Simulation summary

Formula  Space group  Case  Functional  Remark  Theoretical bandgap energy [eV]
BaPtN  #131  -  HSE06  -  0.00
KLiPdCl₆  #149  -2.4% biaxial strain in the (11-20) plane  HSE06  -  2.65
ZrGeO₄  #119  on the lattice of ZrSnO4  DD-RSH-CAM  -  5.06
Al₃AsSb₂  #156  -1.6% biaxial strain in the (0001) plane  r2SCAN  -  0.91
MgZnCd₂STe₃  #6  -  GW (G0W0@r2SCAN)  -  1.56
CoNiF2Br2  Pm  -  r2SCAN  -  1.67
CdMgZnSSe₂  #9  -0.75% uniaxial strain along [010]  r2SCAN+SOC  -  2.10
Y3PdAg2  P4/mmm  at 1 GPa  HSE06  -  0.00
Nb3Fe  Fm-3m  -  HISS  -  0.00
NbNi3Si4  R3  -  PBEsol+DMFT  -  0.00
Ba₂Cu₃S₅  #65  +3% biaxial strain in the (001) plane, other dimensions held  HISS  doubtful: it relaxed to a cell whose proportions differ from the given one's by over 8%  0.00
AgSeO₃  #11  -  HSE06  -  2.37